PBEsol gives Co$_3$AgCu$_4$ in Cm, no. 8 (shear strain of +1.12% between the [100] and [010] directions) an average DOS within approximately ±0.2 eV of the Fermi level of 0.873 states/eV per atom, a spin polarization ratio near the Fermi energy of -58.07 %, a maximum local spin moment of 1.654 μ_B, a total energy per atom referenced to zero strain of 0.209 meV atom⁻¹ and a tangential stress of 0.505 GPa.

PBEsol gives FePt$_2$Ga in I4/mmm, no. 139 (+1% axial strain in the [001] direction) an average DOS within approximately ±0.2 eV of the Fermi level of 0.794 states/eV per atom, a mean carrier speed at the Fermi energy of 3.065 10⁵ m/s, a spin polarization ratio near the Fermi energy of -67.55 %, a maximum local spin moment of 2.900 μ_B, a local orbital moment on the most magnetic species of 0.025 μ_B and a total energy per atom referenced to zero strain of 0.676 meV atom⁻¹.